DFT results

PBEsol predicts that trigonal W2ZrTiN4 [P3m1] has an electronic density of states near the Fermi level (within about 0.2 eV) of 0.448 states/eV per atom, a Hill-averaged shear modulus GH of 145.4 GPa, an E_VRH of 379.1 GPa, a single-crystal elastic constant C11 of 578.6 GPa, a single-crystal elastic constant C12 of 205.7 GPa and a single-crystal elastic constant C13 of 190.0 GPa.

AM05 gives monoclinic TaNbVSi6 [P2] an electronic density of states near the Fermi level (within about 0.2 eV) of 0.432 states/eV per atom.